When Sr₃Ga₂O₆ (I4/mmm) is calculated with r2SCAN, the E_surf of the energetically most favourable (001) termination is 0.747 J/m2.
We ran r2SCAN on Zr3O (P6322) (face: (0 0 1)) and found that its E_surf of the energetically most favourable (001) termination is 1.68 J/m2.
When stannite-type copper zinc tin sulfide (face: (0 0 1)) is calculated with r2SCAN+rVV10, the E_surf of the energetically most favourable (001) termination is 0.56 J/m2.
When chalcopyrite silver aluminium sulfide is calculated with r2SCAN+rVV10, the E_surf of the energetically most favourable (001) termination is 0.901 J/m2.
When Zr₄CuP (P4/mcc) (face: (0 0 1)) is calculated with r2SCAN, the E_surf of the energetically most favourable (001) termination is 1.57 J/m2 and the work function of the most stable (001) termination is 3.91 eV.
We ran r2SCAN on Pt₇Sb₃ (I4/mmm) (face: (0 0 1)) and found that its E_surf of the energetically most favourable (001) termination is 0.14 J/m2 and its work function of the most stable (001) termination is 4.30 eV.
When AgZn2GaSe4 (I-42m) is calculated with r2SCAN, the E_surf of the energetically most favourable (001) termination is 0.413 J/m2.
We ran r2SCAN on tetragonal yttrium dicarbide (I4/mmm) (face: (0 0 1)) and found that its E_surf of the energetically most favourable (001) termination is 1.16 J/m2 and its work function of the most stable (001) termination is 4.22 eV.
We ran r2SCAN on Ba₄GeAs₄ (P4̄3n) (face: (0 0 1)) and found that its E_surf of the energetically most favourable (001) termination is 0.413 J/m2.